We ran r2SCAN+U on Mn2HfO6 (Pbcn) and found that its magnetic moment per atom is 0.00 μB per atom.

We ran r2SCAN+D4 on C14S4F8 (P21/c) and found that its magnetic moment per atom is 0.00 μB per atom.

We ran r²SCAN on YRh5 (P6/mmm) and found that its magnetic moment per atom is 0.00 μB per atom.

We ran r2SCAN+rVV10 on Hg2ZnTe3 (Cc) and found that its magnetic moment per atom is 0.00 μB per atom.

We ran r²SCAN on Ba2PdO3 (Immm) and found that its magnetic moment per atom is 0.00 μB per atom.

We ran r2SCAN+D4 on C12TeF10 (P21) and found that its magnetic moment per atom is 0.00 μB per atom.

We ran r²SCAN on Ag2Mo3Te3O16 (C2) and found that its magnetic moment per atom is 0.00 μB per atom.

When rutile NbO2 (P42/mnm) is calculated with r²SCAN, the magnetic moment per atom is 0.00 μB per atom.

When Ba2ZnSe3 (Pnma) is calculated with r2SCAN+rVV10, the magnetic moment per atom is 0.00 μB per atom.

We ran r2SCAN+U on hexagonal La2O3 (P-3m1) and found that its magnetic moment per atom is 0.00 μB per atom.

We ran r2SCAN+rVV10 on beta-Ga2Se3 (Cc) and found that its magnetic moment per atom is 0.00 μB per atom.

When Sr7Hf(BO3)6 (R-3) is calculated with r²SCAN, the magnetic moment per atom is 0.00 μB per atom.

We ran r2SCAN+rVV10 on Zn2SiO5 (Imm2) and found that its magnetic moment per atom is 0.00 μB per atom.

When rhombohedral BaCN2 is calculated with r²SCAN, the magnetic moment per atom is 0.00 μB per atom.

We ran r²SCAN on CuZn2GaTe4 (I-42m) and found that its magnetic moment per atom is 0.00 μB per atom.

When SiAsTe3 (R-3) is calculated with r2SCAN+rVV10, the magnetic moment per atom is 0.00 μB per atom.